Relaxed structures from a DFT study of N on Si's site at the C core of the basal 30° Shockley partial in SiC (P63mc)

They can include metastable forms and reference structures, such as a clean host or a free molecule. Learned potentials proposed many of the starting structures, and made any amorphous part.

The defect in the dipole's cell (C448NSi447, charge +1), relaxed in r2SCAN:
896
Lattice="19.1785 -20.1684 -0.681 18.2296 20.1684 0.7312 0 0 12.3107" pbc="T T T"
Si 20.817 -2.2 0.136
C 15.383 -0.333 0.089
C 17.271 -17.958 0.191
Si 20.835 -17.333 0.194
C 20.888 -15.443 0.248
C 20.895 -5.353 0.245
Si 19.105 -4.729 0.233
C 19.049 -2.833 0.163
C 24.43 -2.801 0.187
Si 15.491 -2.222 0.2
Si 26.208 -2.138 0.197
C 15.552 -15.435 0.286
Si 19.113 -14.809 0.26
C 19.141 -12.913 0.291
C 24.502 -12.927 0.312
Si 15.584 -12.288 0.326
Si 20.925 -12.29 0.291
C 15.592 -10.402 0.327
C 20.932 -10.398 0.303
Si 17.369 -9.772 0.304
Si 22.713 -9.763 0.323
C 17.361 -7.878 0.287
C 22.705 -7.861 0.317
Si 15.582 -7.262 0.303
Si 20.918 -7.244 0.285
C 15.56 -5.372 0.277
Si 13.781 -4.76 0.317
Si 24.473 -4.697 0.279
C 13.737 -2.857 0.287
Si 10.307 -2.269 0.339
C 13.805 -12.903 0.365
C 10.257 -10.388 0.429
C 26.288 -10.408 0.381
Si 12.037 -9.774 0.378
Si 28.071 -9.773 0.448
C 12.034 -7.889 0.36
Si 10.254 -7.285 0.42
Si 26.285 -7.213 0.391
C 10.255 -5.408 0.424
C 26.28 -5.302 0.359
C 28.066 -7.861 0.475
Si 8.497 -4.763 0.495
Si 29.895 -4.702 0.543
C 8.529 -2.858 0.532
C 31.673 -5.355 0.596
C 29.94 -2.804 0.604
Si 8.719 0.289 0.6
C 3.228 -2.843 0.666
Si 5.005 -2.219 0.652
Si 31.754 -2.194 0.69
C 5.088 -0.325 0.749
C 31.88 -0.299 0.837
Si 3.332 0.313 0.776
Si 35.422 0.32 0.837
Si 30.142 0.343 0.91
C 3.429 2.202 0.872
Si 7.044 2.794 0.937
C 8.849 2.133 0.99
C 30.202 2.242 1.026
Si 33.74 2.844 0.961
C 7.09 4.685 0.993
Si 5.301 5.34 0.962
Si 7.112 7.856 1.037
Si 28.48 2.971 1.142
Si 10.697 5.274 1.112
Si 32.017 5.374 1.07
C 10.69 7.192 1.117
C 12.482 4.615 1.225
C 28.49 4.828 1.164
Si 26.71 5.421 1.241
C 26.708 7.299 1.232
Si 12.47 7.842 1.198
Si 28.488 7.905 1.173
C 12.464 9.742 1.212
Si 24.927 10.402 1.228
C 24.931 12.287 1.223
Si 12.472 12.919 1.246
C 24.996 2.252 1.316
Si 12.523 2.696 1.332
C 23.181 4.753 1.322
Si 16.079 5.348 1.324
Si 21.405 5.373 1.342
C 16.052 7.24 1.279
C 21.384 7.265 1.308
Si 17.829 7.875 1.302
Si 23.155 7.898 1.284
C 17.817 9.762 1.29
C 23.151 9.779 1.265
Si 14.247 10.383 1.258
Si 19.597 10.399 1.291
C 14.253 12.284 1.28
C 19.604 12.292 1.299
Si 17.827 12.913 1.307
Si 23.16 12.911 1.27
C 17.854 14.803 1.339
C 23.179 14.796 1.301
Si 16.082 15.436 1.338
Si 21.413 15.432 1.337
Si 25.072 0.352 1.437
C 14.343 2.175 1.415
C 19.703 2.215 1.428
Si 17.919 2.837 1.426
Si 23.222 2.865 1.372
C 17.864 4.724 1.356
C 16.134 17.332 1.4
Si 17.924 17.963 1.417
C 23.339 -0.298 1.527
Si 19.804 0.32 1.535
C 18.006 19.858 1.495
C 18.052 -0.323 1.575
Si 14.464 0.304 1.591
C 19.933 -17.96 1.719
Si 18.167 -17.33 1.739
C 16.39 -2.846 1.738
C 21.727 -2.822 1.698
Si 18.15 -2.212 1.69
Si 23.5 -2.182 1.691
C 18.216 -15.44 1.793
Si 16.446 -14.806 1.824
Si 21.791 -14.814 1.796
C 21.819 -12.916 1.828
Si 18.251 -12.29 1.835
Si 23.605 -12.293 1.849
C 18.259 -10.401 1.841
Si 20.038 -9.768 1.839
C 20.03 -7.871 1.826
Si 18.248 -7.254 1.819
C 18.224 -5.364 1.784
C 23.58 -5.335 1.82
Si 16.442 -4.742 1.798
Si 21.781 -4.718 1.778
C 27.206 -2.723 1.817
Si 12.837 -2.278 1.826
C 12.717 -0.394 1.803
C 16.471 -12.912 1.856
Si 12.924 -12.275 1.915
C 12.927 -10.396 1.908
C 23.609 -10.397 1.868
Si 14.703 -9.773 1.869
Si 25.393 -9.762 1.911
C 14.695 -7.879 1.851
C 25.387 -7.85 1.919
Si 12.914 -7.269 1.888
Si 23.597 -7.231 1.861
C 12.895 -5.377 1.874
Si 11.114 -4.762 1.946
Si 27.191 -4.656 1.904
Si 9.364 -9.773 1.976
C 9.364 -7.894 1.963
Si 7.593 -7.268 2.019
Si 28.966 -7.227 2.032
C 7.607 -5.385 2.039
C 11.074 -2.826 1.958
C 28.975 -5.322 2.05
Si 5.843 -4.744 2.104
Si 7.679 -2.243 2.116
Si 29.052 -2.161 2.144
Si 32.582 -4.725 2.159
C 5.891 -2.848 2.162
C 32.633 -2.828 2.227
Si 2.351 -2.208 2.215
C 7.856 -0.353 2.192
Si 34.433 -2.203 2.266
C 2.426 -0.313 2.292
Si 0.67 0.318 2.315
Si 6.035 0.293 2.275
Si 27.634 0.549 2.348
C 34.523 -0.307 2.365
Si 32.763 0.328 2.402
C 6.128 2.178 2.443
Si 4.342 2.822 2.429
C 29.273 -0.294 2.455
C 32.846 2.218 2.496
C 4.395 4.713 2.485
Si 9.774 2.736 2.616
Si 31.092 2.86 2.566
C 9.789 4.643 2.622
C 31.125 4.75 2.615
Si 7.997 5.311 2.557
C 8.007 7.219 2.582
Si 9.792 7.843 2.647
C 27.619 2.368 2.705
Si 29.37 5.418 2.695
C 13.369 7.206 2.746
C 29.376 7.297 2.704
C 9.787 9.748 2.675
Si 11.569 10.386 2.741
Si 25.851 2.918 2.825
C 25.827 4.792 2.798
Si 13.387 5.299 2.78
Si 24.054 5.397 2.845
C 18.721 7.253 2.847
C 24.043 7.283 2.82
Si 15.15 7.856 2.804
Si 20.494 7.885 2.845
Si 25.818 7.905 2.777
C 15.141 9.75 2.803
C 20.486 9.77 2.828
C 25.816 9.78 2.759
Si 16.924 10.39 2.827
Si 22.263 10.404 2.809
C 11.57 12.294 2.77
C 16.931 12.287 2.841
C 22.269 12.293 2.81
Si 15.152 12.912 2.829
Si 20.496 12.915 2.838
C 11.593 2.115 2.879
C 22.353 2.23 2.93
Si 15.24 2.819 2.948
C 15.187 4.702 2.859
C 20.526 4.735 2.892
Si 18.746 5.361 2.888
C 15.179 14.804 2.861
C 20.519 14.802 2.869
Si 18.75 15.435 2.887
C 18.799 17.329 2.945
C 26.052 -0.248 2.991
Si 22.443 0.335 3.047
C 17.034 2.202 2.974
Si 20.576 2.848 2.952
C 15.395 -0.342 3.137
C 20.694 -0.312 3.095
Si 17.15 0.31 3.089
C 19.046 -2.833 3.244
Si 20.813 -2.2 3.217
C 17.271 -17.958 3.268
Si 20.835 -17.333 3.27
C 20.888 -15.442 3.325
Si 19.113 -14.809 3.337
C 20.894 -5.353 3.324
Si 19.104 -4.73 3.312
C 24.446 -2.788 3.263
Si 15.497 -2.229 3.268
Si 26.235 -2.119 3.281
Si 11.752 0.262 3.31
C 15.553 -15.434 3.363
C 13.806 -12.903 3.443
C 19.141 -12.913 3.369
C 24.499 -12.923 3.39
Si 15.585 -12.289 3.402
Si 20.925 -12.29 3.369
C 15.592 -10.403 3.402
C 20.932 -10.398 3.38
Si 17.37 -9.773 3.381
Si 22.713 -9.763 3.401
C 12.034 -7.89 3.438
C 17.363 -7.879 3.364
C 22.705 -7.863 3.396
Si 15.585 -7.265 3.38
Si 20.918 -7.245 3.364
C 15.565 -5.378 3.353
C 26.282 -5.301 3.435
Si 13.787 -4.772 3.395
Si 24.478 -4.691 3.357
C 13.751 -2.878 3.354
C 10.256 -10.387 3.506
C 26.288 -10.405 3.46
Si 12.037 -9.775 3.454
Si 28.071 -9.771 3.525
Si 10.254 -7.287 3.488
Si 26.285 -7.213 3.468
C 10.249 -5.412 3.495
C 28.067 -7.859 3.552
Si 8.477 -4.786 3.586
Si 29.894 -4.703 3.625
C 8.478 -2.911 3.647
Si 10.229 -2.317 3.607
C 31.672 -5.355 3.674
C 3.226 -2.843 3.736
C 29.936 -2.806 3.694
Si 5.005 -2.219 3.718
Si 31.749 -2.189 3.774
C 5.092 -0.324 3.789
Si 3.333 0.313 3.832
Si 8.591 0.269 3.848
C 31.861 -0.295 3.933
Si 35.424 0.32 3.915
C 3.429 2.202 3.946
Si 30.102 0.351 4.006
Si 7.032 2.807 4.021
Si 33.74 2.845 4.039
Si 5.297 5.345 4.041
C 8.812 2.141 4.082
C 30.205 2.24 4.11
C 7.081 4.696 4.072
Si 32.018 5.374 4.147
Si 7.109 7.861 4.115
C 10.211 -0.508 4.18
Si 28.474 2.927 4.229
C 28.486 4.803 4.245
Si 10.696 5.296 4.191
C 10.689 7.206 4.196
C 12.497 4.676 4.317
Si 26.712 5.416 4.319
C 26.709 7.296 4.309
Si 12.471 7.843 4.274
Si 28.487 7.907 4.251
C 12.465 9.744 4.288
C 23.151 9.779 4.342
Si 14.248 10.385 4.336
Si 24.928 10.403 4.304
C 24.933 12.288 4.297
Si 12.472 12.919 4.324
Si 23.16 12.912 4.344
C 24.996 2.261 4.39
Si 12.537 2.791 4.413
Si 23.223 2.866 4.447
C 17.861 4.722 4.433
C 23.181 4.754 4.399
Si 16.074 5.345 4.4
Si 21.405 5.374 4.419
C 16.049 7.239 4.356
C 21.384 7.265 4.386
Si 17.827 7.874 4.379
Si 23.154 7.898 4.361
C 17.817 9.762 4.368
Si 19.597 10.398 4.369
C 14.253 12.285 4.357
C 19.604 12.292 4.377
Si 17.828 12.913 4.385
C 17.854 14.803 4.416
C 23.179 14.796 4.372
Si 16.082 15.436 4.415
Si 21.412 15.432 4.411
Si 25.11 0.369 4.498
C 14.352 2.186 4.489
C 19.7 2.214 4.507
Si 17.914 2.835 4.505
C 16.135 17.331 4.477
Si 17.925 17.963 4.494
C 23.358 -0.289 4.589
Si 19.793 0.32 4.616
C 18.007 19.858 4.574
C 18.032 -0.321 4.659
Si 14.534 0.297 4.665
C 19.935 -17.961 4.797
Si 18.168 -17.331 4.816
C 16.381 -2.843 4.821
C 21.73 -2.819 4.774
Si 18.143 -2.21 4.771
Si 23.504 -2.174 4.764
C 12.847 -0.378 4.752
C 18.216 -15.44 4.871
Si 16.446 -14.806 4.902
Si 21.787 -14.81 4.875
C 16.47 -12.912 4.934
C 21.817 -12.913 4.906
Si 18.251 -12.29 4.913
Si 23.604 -12.293 4.928
C 18.259 -10.401 4.919
C 23.609 -10.396 4.947
Si 14.708 -9.778 4.947
Si 20.038 -9.768 4.917
C 14.706 -7.892 4.929
C 20.029 -7.871 4.904
Si 18.246 -7.253 4.897
Si 23.597 -7.23 4.937
C 18.221 -5.363 4.863
C 23.581 -5.335 4.895
Si 16.438 -4.74 4.879
Si 21.783 -4.716 4.855
C 27.197 -2.733 4.898
Si 12.872 -2.271 4.894
Si 12.924 -12.274 4.992
C 12.928 -10.394 4.987
Si 25.393 -9.76 4.99
C 9.367 -7.888 5.043
C 25.388 -7.848 4.997
Si 12.931 -7.289 4.967
C 12.928 -5.419 4.954
Si 11.154 -4.841 5.023
Si 27.188 -4.66 4.982
C 11.168 -3.01 5.025
Si 9.366 -9.77 5.054
Si 7.589 -7.276 5.101
Si 28.965 -7.229 5.11
C 7.592 -5.402 5.125
C 28.973 -5.325 5.129
Si 5.829 -4.755 5.184
Si 32.583 -4.726 5.236
C 5.846 -2.867 5.243
Si 7.601 -2.25 5.2
Si 29.022 -2.149 5.223
C 32.638 -2.831 5.303
Si 2.358 -2.209 5.293
Si 34.435 -2.203 5.343
C 7.614 -0.355 5.299
C 2.444 -0.313 5.369
C 34.53 -0.308 5.441
Si 0.677 0.317 5.393
Si 5.928 0.305 5.37
C 29.161 -0.264 5.516
Si 32.775 0.329 5.471
C 6.1 2.19 5.522
Si 4.331 2.834 5.508
C 32.849 2.22 5.573
Si 31.097 2.863 5.641
C 4.387 4.721 5.564
Si 7.999 5.313 5.633
Si 9.793 2.745 5.68
C 9.794 4.652 5.697
C 31.127 4.752 5.692
C 8.007 7.221 5.66
Si 9.791 7.848 5.726
C 27.59 2.372 5.779
Si 29.372 5.421 5.764
C 13.372 7.222 5.831
C 29.377 7.298 5.778
C 9.787 9.751 5.754
C 25.816 9.783 5.836
Si 11.57 10.387 5.819
C 11.57 12.294 5.847
C 10.242 -0.518 5.906
C 11.634 2.15 5.939
Si 25.836 2.928 5.9
C 15.186 4.709 5.942
C 25.821 4.798 5.878
Si 13.392 5.323 5.869
Si 24.051 5.401 5.922
C 18.72 7.253 5.925
C 24.042 7.286 5.898
Si 15.153 7.862 5.883
Si 20.494 7.885 5.922
Si 25.818 7.906 5.854
C 15.143 9.754 5.881
C 20.486 9.771 5.906
Si 16.925 10.392 5.904
Si 22.263 10.404 5.886
C 16.932 12.288 5.919
C 22.271 12.294 5.888
Si 15.153 12.912 5.906
Si 20.497 12.915 5.916
C 15.18 14.804 5.939
C 20.521 14.803 5.947
C 25.945 -0.286 6.047
C 22.356 2.229 6.008
Si 15.235 2.823 6.027
Si 20.577 2.847 6.03
C 20.526 4.735 5.969
Si 18.746 5.36 5.964
Si 18.752 15.435 5.965
C 18.802 17.33 6.023
Si 22.452 0.335 6.116
Si 27.589 0.553 6.141
C 17.03 2.205 6.056
C 20.697 -0.311 6.17
Si 11.859 0.268 6.203
Si 17.139 0.313 6.191
C 17.271 -17.958 6.347
Si 20.834 -17.332 6.35
C 19.045 -2.832 6.322
C 24.429 -2.801 6.342
Si 20.814 -2.199 6.293
C 15.386 -0.328 6.251
C 15.553 -15.435 6.441
C 20.887 -15.442 6.404
Si 19.112 -14.809 6.415
C 19.141 -12.913 6.447
Si 20.924 -12.289 6.447
C 17.361 -7.878 6.443
Si 20.918 -7.244 6.441
C 15.561 -5.372 6.434
C 20.894 -5.352 6.401
Si 19.103 -4.728 6.39
Si 24.472 -4.697 6.435
C 13.74 -2.861 6.445
Si 15.489 -2.218 6.358
Si 26.208 -2.138 6.353
C 13.805 -12.903 6.521
C 24.501 -12.927 6.468
Si 15.585 -12.288 6.482
C 15.592 -10.402 6.483
C 20.931 -10.397 6.459
C 26.287 -10.405 6.538
Si 12.037 -9.774 6.535
Si 17.369 -9.772 6.46
Si 22.713 -9.762 6.479
C 12.034 -7.888 6.518
C 22.705 -7.861 6.473
Si 15.583 -7.261 6.459
Si 26.285 -7.213 6.547
C 26.28 -5.301 6.514
Si 13.783 -4.757 6.476
Si 10.247 -2.321 6.497
C 10.257 -10.388 6.584
Si 28.071 -9.771 6.604
C 28.067 -7.859 6.631
Si 10.253 -7.286 6.576
C 10.25 -5.412 6.581
Si 8.479 -4.785 6.652
Si 29.895 -4.702 6.698
C 8.487 -2.906 6.691
Si 8.664 0.249 6.749
C 31.673 -5.355 6.751
C 3.223 -2.844 6.822
C 29.94 -2.804 6.759
Si 4.999 -2.221 6.806
Si 31.754 -2.194 6.845
C 5.077 -0.327 6.906
Si 3.326 0.313 6.933
C 31.881 -0.299 6.992
Si 35.423 0.32 6.993
C 3.426 2.203 7.027
Si 30.143 0.343 7.066
C 8.845 2.116 7.137
Si 7.044 2.791 7.088
Si 33.74 2.844 7.117
C 7.088 4.685 7.147
Si 5.3 5.34 7.117
C 30.202 2.242 7.181
Si 32.017 5.374 7.226
Si 7.109 7.861 7.193
Si 28.48 2.971 7.298
C 28.49 4.828 7.319
Si 10.694 5.299 7.27
C 10.688 7.208 7.274
Si 28.488 7.905 7.329
C 12.494 4.682 7.402
Si 26.71 5.421 7.396
C 16.051 7.243 7.434
C 26.708 7.3 7.387
Si 12.471 7.848 7.356
Si 23.154 7.898 7.439
C 12.465 9.746 7.368
C 17.818 9.763 7.446
C 23.15 9.778 7.421
Si 14.249 10.386 7.414
Si 19.597 10.399 7.446
Si 24.927 10.401 7.383
C 14.254 12.286 7.435
C 24.931 12.284 7.379
Si 12.473 12.919 7.401
Si 23.159 12.909 7.425
C 24.996 2.252 7.471
Si 12.523 2.793 7.487
Si 23.222 2.865 7.527
C 17.863 4.724 7.511
C 23.181 4.753 7.477
Si 16.077 5.35 7.477
Si 21.404 5.373 7.497
C 21.383 7.265 7.463
Si 17.828 7.875 7.457
C 19.605 12.292 7.454
Si 17.828 12.914 7.462
C 17.855 14.803 7.494
C 23.177 14.793 7.456
Si 16.082 15.436 7.493
Si 21.411 15.431 7.492
Si 25.071 0.352 7.593
C 14.335 2.192 7.575
C 19.701 2.215 7.584
Si 17.917 2.837 7.581
C 16.135 17.332 7.555
Si 17.925 17.963 7.573
C 18.038 -0.32 7.743
C 23.338 -0.298 7.683
Si 19.796 0.321 7.696
C 18.008 19.858 7.651
Si 23.499 -2.182 7.846
Si 14.445 0.305 7.763
C 19.933 -17.96 7.876
Si 18.167 -17.33 7.894
C 18.216 -15.44 7.949
C 18.22 -5.361 7.941
Si 21.781 -4.718 7.933
C 16.381 -2.837 7.903
C 21.726 -2.822 7.854
Si 18.143 -2.209 7.851
C 12.662 -0.35 7.857
Si 16.446 -14.806 7.98
Si 21.791 -14.815 7.952
C 16.471 -12.912 8.011
C 21.819 -12.916 7.984
Si 18.251 -12.29 7.991
Si 23.605 -12.293 8.005
C 18.259 -10.4 7.997
C 23.609 -10.397 8.024
Si 14.702 -9.77 8.025
Si 20.038 -9.767 7.995
C 14.694 -7.877 8.007
C 20.028 -7.87 7.982
Si 12.915 -7.262 8.046
Si 18.246 -7.251 7.975
Si 23.597 -7.231 8.017
C 12.895 -5.367 8.034
C 23.58 -5.335 7.976
Si 16.437 -4.735 7.957
C 27.206 -2.723 7.972
Si 12.823 -2.231 7.972
Si 12.924 -12.275 8.071
C 12.928 -10.395 8.064
Si 9.364 -9.773 8.132
Si 25.393 -9.761 8.068
C 9.363 -7.895 8.12
C 25.387 -7.85 8.075
Si 11.113 -4.758 8.102
Si 27.191 -4.656 8.059
C 11.067 -2.83 8.108
Si 7.59 -7.275 8.179
Si 28.966 -7.227 8.188
C 7.6 -5.397 8.202
C 28.975 -5.321 8.206
Si 5.839 -4.749 8.261
Si 32.582 -4.725 8.314
C 5.88 -2.855 8.319
Si 7.665 -2.26 8.27
Si 29.052 -2.161 8.3
C 32.633 -2.828 8.383
Si 2.352 -2.209 8.373
Si 34.433 -2.203 8.422
C 7.832 -0.369 8.352
Si 6.027 0.288 8.433
C 2.429 -0.314 8.453
C 34.523 -0.308 8.521
Si 0.672 0.318 8.473
Si 27.634 0.549 8.503
C 29.273 -0.294 8.61
Si 32.763 0.328 8.557
C 6.125 2.175 8.595
Si 4.341 2.821 8.582
C 4.394 4.713 8.641
C 32.846 2.218 8.651
Si 31.093 2.86 8.722
Si 7.996 5.311 8.709
C 8.007 7.219 8.736
Si 9.769 2.736 8.757
C 9.787 4.645 8.772
C 31.125 4.75 8.77
Si 9.791 7.846 8.804
C 9.787 9.749 8.833
C 27.619 2.368 8.861
Si 13.394 5.317 8.947
Si 29.37 5.419 8.85
C 13.372 7.218 8.913
C 29.376 7.297 8.86
Si 25.818 7.905 8.933
C 25.815 9.78 8.915
Si 11.569 10.387 8.898
C 11.57 12.294 8.925
C 11.595 2.142 9.018
Si 25.851 2.918 8.98
C 15.189 4.712 9.018
C 20.526 4.736 9.048
C 25.827 4.792 8.953
Si 18.746 5.361 9.043
Si 24.054 5.398 9
C 18.72 7.254 9.003
C 24.043 7.283 8.976
Si 15.153 7.861 8.962
Si 20.494 7.885 9
C 15.143 9.753 8.959
C 20.486 9.771 8.984
Si 16.925 10.392 8.982
Si 22.263 10.404 8.965
C 16.932 12.288 8.996
C 22.27 12.293 8.967
Si 15.153 12.912 8.984
Si 20.496 12.915 8.994
C 15.179 14.805 9.017
C 20.52 14.802 9.026
Si 18.751 15.435 9.043
C 26.052 -0.248 9.145
C 17.033 2.206 9.131
C 22.353 2.23 9.086
Si 15.244 2.829 9.098
Si 20.575 2.848 9.108
C 18.8 17.329 9.102
Si 22.443 0.335 9.203
C 15.351 -0.324 9.323
C 20.693 -0.312 9.25
Si 17.126 0.314 9.26
C 17.271 -17.958 9.424
Si 20.837 -17.334 9.426
C 19.045 -2.832 9.4
C 24.446 -2.788 9.418
Si 15.48 -2.212 9.432
Si 20.812 -2.199 9.372
Si 26.236 -2.119 9.436
Si 11.76 0.283 9.413
C 15.553 -15.434 9.518
C 20.889 -15.443 9.481
Si 19.113 -14.81 9.492
C 19.141 -12.914 9.524
C 24.5 -12.925 9.546
Si 20.925 -12.29 9.524
C 20.931 -10.398 9.536
Si 17.368 -9.77 9.536
C 17.358 -7.875 9.519
Si 15.579 -7.256 9.536
Si 20.917 -7.244 9.519
C 15.554 -5.363 9.51
C 20.893 -5.353 9.479
Si 19.103 -4.728 9.468
Si 24.479 -4.691 9.512
C 13.72 -2.823 9.522
C 13.806 -12.903 9.598
Si 15.585 -12.288 9.558
C 15.592 -10.402 9.557
C 26.288 -10.408 9.617
Si 12.037 -9.773 9.61
Si 22.713 -9.763 9.556
C 12.033 -7.888 9.593
C 22.704 -7.863 9.551
Si 10.253 -7.285 9.644
Si 26.285 -7.213 9.623
C 26.282 -5.302 9.59
Si 13.774 -4.741 9.557
C 10.257 -10.387 9.662
Si 28.071 -9.772 9.682
C 28.067 -7.86 9.708
C 10.25 -5.41 9.651
Si 8.479 -4.785 9.739
Si 10.234 -2.311 9.747
C 31.673 -5.355 9.829
Si 29.894 -4.703 9.781
C 8.482 -2.908 9.799
C 29.936 -2.806 9.849
C 3.228 -2.842 9.895
Si 5.008 -2.221 9.878
Si 31.749 -2.189 9.93
C 5.105 -0.326 9.958
Si 3.34 0.311 9.995
Si 8.602 0.263 9.986
C 31.861 -0.295 10.088
Si 35.425 0.32 10.071
C 3.432 2.201 10.103
Si 30.102 0.351 10.161
C 8.806 2.133 10.223
Si 7.029 2.803 10.17
Si 33.74 2.845 10.194
C 7.082 4.691 10.226
Si 5.297 5.343 10.196
C 10.243 -0.483 10.301
C 30.205 2.24 10.265
Si 10.698 5.285 10.343
Si 32.018 5.374 10.303
Si 7.111 7.857 10.271
Si 28.474 2.927 10.384
C 28.486 4.803 10.4
C 10.69 7.198 10.351
Si 12.471 7.844 10.435
Si 28.487 7.907 10.407
C 12.464 9.744 10.446
C 24.996 2.261 10.545
Si 12.546 2.761 10.543
C 12.494 4.655 10.483
Si 26.712 5.416 10.474
C 16.051 7.241 10.513
C 21.384 7.265 10.541
C 26.709 7.296 10.465
Si 17.828 7.875 10.535
Si 23.154 7.898 10.516
C 17.818 9.763 10.523
C 23.151 9.779 10.498
Si 14.248 10.385 10.492
Si 19.597 10.399 10.524
Si 24.928 10.403 10.461
C 14.253 12.285 10.513
C 19.604 12.292 10.532
C 24.932 12.288 10.458
Si 12.472 12.919 10.479
Si 17.828 12.913 10.541
Si 23.16 12.911 10.502
C 23.179 14.796 10.531
C 14.361 2.204 10.647
Si 23.223 2.866 10.602
C 17.863 4.724 10.59
C 23.181 4.754 10.554
Si 16.077 5.348 10.557
Si 21.405 5.374 10.574
C 17.855 14.803 10.573
Si 16.082 15.436 10.571
Si 21.413 15.432 10.569
C 16.135 17.331 10.633
C 23.359 -0.289 10.743
Si 25.111 0.369 10.653
C 19.7 2.215 10.662
Si 17.915 2.837 10.66
Si 17.925 17.962 10.651
C 18.007 19.858 10.73
C 18.031 -0.32 10.814
Si 19.793 0.32 10.771
C 21.731 -2.82 10.928
Si 18.141 -2.209 10.925
Si 23.505 -2.174 10.918
Si 14.491 0.333 10.867
C 19.936 -17.961 10.953
Si 18.168 -17.331 10.972
C 18.216 -15.44 11.026
Si 21.789 -14.812 11.03
C 18.219 -5.362 11.018
Si 16.436 -4.736 11.032
Si 21.784 -4.717 11.009
C 16.377 -2.839 10.975
C 12.714 -0.256 11.028
Si 16.446 -14.806 11.058
C 16.47 -12.912 11.089
C 21.818 -12.915 11.061
Si 12.924 -12.274 11.147
Si 18.251 -12.29 11.068
Si 23.605 -12.294 11.083
C 12.928 -10.394 11.141
C 18.258 -10.4 11.074
C 23.609 -10.397 11.102
Si 14.707 -9.776 11.102
Si 20.037 -9.768 11.072
Si 25.393 -9.762 11.145
C 14.704 -7.889 11.084
C 20.028 -7.871 11.059
Si 12.929 -7.285 11.12
Si 18.245 -7.252 11.053
Si 23.597 -7.231 11.093
C 12.923 -5.412 11.108
C 23.582 -5.335 11.05
Si 27.188 -4.66 11.137
C 27.197 -2.733 11.053
Si 12.841 -2.228 11.08
Si 9.366 -9.769 11.21
C 9.367 -7.886 11.198
C 25.388 -7.85 11.152
Si 11.152 -4.834 11.178
C 11.161 -2.998 11.179
Si 7.591 -7.271 11.259
Si 28.965 -7.229 11.266
C 7.599 -5.391 11.285
C 28.973 -5.325 11.284
Si 5.834 -4.751 11.341
Si 32.583 -4.726 11.391
C 5.86 -2.863 11.402
Si 2.359 -2.209 11.45
Si 7.618 -2.244 11.354
Si 29.022 -2.149 11.378
C 32.638 -2.831 11.458
Si 34.435 -2.203 11.498
C 7.67 -0.353 11.47
C 2.446 -0.313 11.526
Si 0.678 0.317 11.549
Si 5.959 0.302 11.534
C 34.529 -0.308 11.596
Si 32.775 0.329 11.626
C 29.161 -0.264 11.671
C 6.109 2.187 11.679
C 32.849 2.22 11.728
Si 4.335 2.83 11.664
C 4.39 4.718 11.719
Si 9.782 2.694 11.813
Si 31.096 2.863 11.796
C 9.813 4.614 11.847
C 31.127 4.752 11.847
Si 8.004 5.296 11.786
C 8.013 7.209 11.814
C 27.59 2.372 11.934
Si 29.372 5.421 11.919
C 29.377 7.298 11.934
Si 9.794 7.84 11.882
C 9.788 9.746 11.91
C 10.429 -0.375 11.971
C 25.821 4.798 12.033
Si 13.39 5.305 12.027
C 13.37 7.209 11.989
Si 15.152 7.858 12.04
Si 25.818 7.906 12.009
C 15.142 9.75 12.037
C 25.817 9.782 11.992
Si 11.569 10.386 11.975
Si 22.263 10.404 12.042
C 11.569 12.293 12.003
C 22.27 12.294 12.044
N 11.791 0.331 12.125
C 11.65 1.948 12.064
Si 25.837 2.929 12.055
C 15.189 4.711 12.1
C 20.527 4.735 12.125
Si 18.747 5.361 12.12
Si 24.051 5.401 12.077
C 18.721 7.254 12.08
C 24.042 7.286 12.053
Si 20.495 7.885 12.078
C 20.487 9.771 12.062
Si 16.924 10.39 12.06
C 16.932 12.287 12.074
Si 15.153 12.911 12.062
Si 20.497 12.916 12.072
C 15.18 14.803 12.094
C 20.521 14.803 12.103
Si 18.752 15.435 12.121
C 25.945 -0.286 12.202
C 17.031 2.205 12.212
C 22.357 2.229 12.163
Si 15.24 2.832 12.185
Si 20.578 2.847 12.185
C 18.803 17.331 12.179
C 20.702 -0.312 12.322
Si 17.142 0.313 12.342
Si 22.455 0.335 12.27
Si 27.589 0.553 12.297
